First-principles data

formula  symmetry  case  functional  remark  result
orthorhombic LaCo₃Pd₂  Cmmm  uniaxially strained by -1% along [010]  MACE-MPA-0 (machine-learned potential)  -  energy relative to the unstrained cell 0.620 meV/atom; uniaxial stress, positive in tension -1.198 GPa
wurtzite AlAs  P6₃mc  uniaxially strained by +1.2% along [0001]  DFT-PBEsol  -  energy relative to the unstrained cell 1.330 meV/atom; uniaxial stress, positive in tension 1.566 GPa
2H-BaNiO₃  -  -1.5% (101̄0) biaxial strain  vdW-DF-C09  -  energy relative to the unstrained cell 4.477 meV/atom; mean in-plane stress, positive in tension -3.748 GPa
ScRuCo2C  P4/mmm  -2% biaxial strain in the (001) plane  PET-OMat-S (machine-learned potential)  -  energy relative to the unstrained cell 13.17 meV/atom; mean in-plane stress, positive in tension -9.179 GPa
trigonal RbScGeCl₆  P312  (101̄0)-plane biaxial strain: -2.25%, cell clamped out of plane  GAM  -  energy relative to the unstrained cell 5.253 meV/atom; mean in-plane stress, positive in tension -0.887 GPa
tetragonal LaAgMo₂O₈  I4̄  +3% (001) biaxial strain  r2SCAN+rVV10  -  energy relative to the unstrained cell 10.50 meV/atom; mean in-plane stress, positive in tension 3.852 GPa
cubic Ba₄O₃  P4̄3m  +2.4% (111) biaxial strain  DFT-r2SCAN  -  energy relative to the unstrained cell 5.754 meV/atom; mean in-plane stress, positive in tension 1.173 GPa
orthorhombic TiTa₃Si₂  Fmm2  +1.5% (001) biaxial strain  PET-OMat-S (machine-learned potential)  -  energy relative to the unstrained cell 7.689 meV/atom; mean in-plane stress, positive in tension 5.012 GPa
monoclinic HfSnPt₂Se₈  P2/m  uniaxially strained by +1.2% along [100]  DFT (LDA)  -  energy relative to the unstrained cell 0.812 meV/atom; uniaxial stress, positive in tension 1.003 GPa
1T-TiS₂  -  +3.38% shear deformation between [112̄0] and [11̄00]  HSE06+D3(BJ)  -  energy relative to the unstrained cell 4.573 meV/atom; shear stress 2.408 GPa
BeZnGe2As4  I-4  +4.5% shear strain between [100] and [001]  DFT-PBEsol  -  energy relative to the unstrained cell 7.720 meV/atom; shear stress 2.627 GPa
thortveitite (Sc₂Si₂O₇)  C2/m  uniaxially strained by +1% along [001]  DFT-r2SCAN  -  energy relative to the unstrained cell 0.644 meV/atom; uniaxial stress, positive in tension 1.794 GPa
rhombohedral Hf₂V₃Pt  R3̄m  uniaxially strained by -0.75% along [0001]  PET-OMAD-S (machine-learned potential)  -  energy relative to the unstrained cell 0.557 meV/atom; uniaxial stress, positive in tension -1.489 GPa
monoclinic ZrW₂S₅Se  Cm  (001)-plane biaxial strain: +2.25%, cell clamped out of plane  rev-vdW-DF2  -  energy relative to the unstrained cell 7.954 meV/atom; mean in-plane stress, positive in tension 2.645 GPa
SnSe2  I-42d  -4.5% uniaxial strain along [110], other dimensions held  DFT-PBEsol  doubtful: it relaxed to a cell whose proportions differ from the given one's by over 8%  energy relative to the unstrained cell 5.254 meV/atom; uniaxial stress, positive in tension -1.415 GPa
Ba2LaNbO6  R-3  -1.6% biaxial strain in the (0001) plane  DFT-PBEsol  -  energy relative to the unstrained cell 5.489 meV/atom; mean in-plane stress, positive in tension -3.414 GPa
Al3NP2  P-4m2  +3% uniaxial strain along [001], other dimensions held  DFT-r2SCAN  -  energy relative to the unstrained cell 6.658 meV/atom; uniaxial stress, positive in tension 4.391 GPa
rhombohedral ScInS₂  R3̄m  -1.5% (0001) biaxial strain  MACE-MPA-0+D3(BJ) (machine-learned potential)  -  energy relative to the unstrained cell 3.494 meV/atom; mean in-plane stress, positive in tension -1.811 GPa
Nb2AuC  R-3m  +1.5% biaxial strain in the (10-10) plane, other dimensions held  MACE-MPA-0 (machine-learned potential)  -  energy relative to the unstrained cell 6.252 meV/atom; mean in-plane stress, positive in tension 4.201 GPa
cubic WSe₃  Pm3̄m  +1.6% (001) biaxial strain  DFT-r2SCAN  doubtful  energy relative to the unstrained cell 7.427 meV/atom
LiNbO3-type ZnTiO₃  -  -1.5% (0001) biaxial strain  MACE-MPA-0 (machine-learned potential)  -  energy relative to the unstrained cell 5.270 meV/atom; mean in-plane stress, positive in tension -5.335 GPa
trigonal MgCd₃S₄  P3m1  uniaxially strained by -1.5% along [0001]  PBEsol+D3(BJ)  -  energy relative to the unstrained cell 0.873 meV/atom; uniaxial stress, positive in tension -0.767 GPa
orthorhombic Mg₃ZnO₄  Pmmm  -1.2% (001) biaxial strain  DFT-r2SCAN  -  energy relative to the unstrained cell 3.505 meV/atom; mean in-plane stress, positive in tension -4.816 GPa
SrGeF6  Fm-3m  +1.2% biaxial strain in the (111) plane  DFT-r2SCAN  -  energy relative to the unstrained cell 0.571 meV/atom; mean in-plane stress, positive in tension 0.411 GPa